First-principles data

| Crystal | Space group | Case | Theory | Remark | net spin moment [μB per atom] | observed |
|---|---|---|---|---|---|---|
| SmSF | P4/nmm | at 12 GPa | r2SCAN meta-GGA | - | 1.67 | - |
| ordered FeSi0.5Ge0.5 | P21, No. 4 | - | v2-sregTM | - | 0.51 | FeSi0.5Ge0.5 (alloy, P213): saturation moment per atom 0.1 μB (polycrystal, spontaneous moment) |
| CdMnSSe | Pmm2, No. 25 | AFM, alternating (110) planes | revPBE0 | - | 0.00 | - |
| LaSm3N4 | Pm-3m, No. 221 | -3.6% uniaxial deformation along [110], cell otherwise fixed | GGA-PBEsol | - | 1.88 | - |
| YMnFeGe2 | I-4m2, No. 119 | +0.75% equibiaxial strain in (001) | GGA-PBEsol | - | 0.57 | - |
| CuPbF6 | P-3, No. 147 | - | WC | doubtful | 0.05 | - |
| VPt4Se8Te2 | P3m1, No. 156 | - | optPBE-vdW | - | 0.09 | - |
| ordered Hf0.5Ti0.5MoO4 | P2/m, No. 10 | - | HSE06 hybrid DFT | - | 0.33 | - |
| LiFePb2O6 | I4/m, No. 87 | - | DFT-LDA | - | 0.16 | - |
| Co6PdRu | Pmm2, No. 25 | - | r²SCAN-L | - | 1.36 | - |
| PrGaO3 | Pm-3m, No. 221 | - | DFT-LDA | - | 0.40 | - |
| MnN | I4/mmm, No. 139 | +2% (100) biaxial strain, out-of-plane dimension fixed | mBEEF | - | 0.00 | - |
| Fe4Pt3Mn | Pmmm, No. 47 | - | r²SCAN+SOC | - | 2.16 | - |
| LiTi3O6 | Cm, No. 8 | - | MS-B86bl | - | 0.10 | - |
| ordered CrAl0.5In0.5Se3 | Cm, No. 8 | AFM, alternating (001) planes | r²SCAN+rVV10 | - | 0.00 | - |
| MnFe5GeGa | Amm2, No. 38 | - | GGA-PBEsol | - | 1.42 | - |
| MgMnRh2 | Fm-3m | - | LDA (VWN) | not the ground state | 0.89 | - |
| Mn3IrRhSe8 | Cm, No. 8 | P = 1 GPa | HSE12s | not the ground state | 0.85 | - |
| FePd4Ni4 | I4/mmm, No. 139 | +3% (110) biaxial strain, out-of-plane dimension fixed | GGA-PBEsol | - | 0.79 | - |
| MnAlSn | P4/nmm, No. 129 | spin-parallel state | GGA-PBEsol | - | 0.64 | - |
| MnCo | Cmmm | - | LDA+SOC | not the ground state | 0.00 | - |
| Fe5PdNi6 | Cmmm, No. 65 | -4.5% uniaxial deformation along [100], cell otherwise fixed | GGA-PBEsol | - | 1.39 | - |
| Np2Te5 | P42/nmc, No. 137 | +1.5% uniaxial deformation along [110], cell otherwise fixed | r2SCAN meta-GGA | - | 0.99 | - |
| BaCr3O4 | Cmmm, No. 65 | using the BaMn3O4 cell parameters | HSE06 hybrid DFT | - | 1.50 | - |
| Cs2MnCl5Br | I4mm | spins up-up-down | GGA-PBEsol | - | 0.11 | - |
| Fe2Pd3Pt2Ni | Amm2, No. 38 | -4.5% [010] uniaxial strain | SOGGA | - | 0.95 | - |
| IrRhNiAg | Cmm2 | - | HSE12s | - | 0.63 | - |
| Na2ScTiO4 | P2/m, No. 10 | - | r2SCAN meta-GGA | - | 0.12 | - |
| Nd2MnO4 | I4/mmm, No. 139 | using the Nd2CuO4 cell parameters | GGA-PBEsol | - | 1.32 | - |
| MoMnOsZn | F-43m, No. 216 | - | GGA-PBEsol | - | 0.23 | - |
| CaFeAs2O6 | R3 | - | CAM-B3LYP | - | 0.40 | - |
| TiNbO4 | I-4m2, No. 119 | - | GGA-PBEsol | - | 0.09 | - |